## Au5Fe3 (P2/m, #10), on the lattice of Fe3Ir5
GGA-PBEsol results
remark: doubtful: the cells may be in different spin or electronic states, so their differences needn't come from the stated change
electronic density of states near the Fermi level (within about 0.4 eV): 0.874 states/eV per atom
maximum spin magnetic moment on a single atom: 2.684 μ_B

## Ni3Hf5 (P4/mmm, #123)
GGA-PBEsol results
electronic density of states near the Fermi level (within about 0.2 eV): 0.888 states/eV per atom

## C5H10N2Te2 (C2/c, #15), at 4 GPa
r²SCAN+D3(BJ) results
longest Te bond length in the first coordination shell: 2.226 Å
volume change: -16.56 %

## InCu3SrSe4 (Ama2, #40), on the lattice of SrCu3InS4
GGA-PBEsol results
harmonic average of the effective mass of holes over crystal directions: 0.469 m₀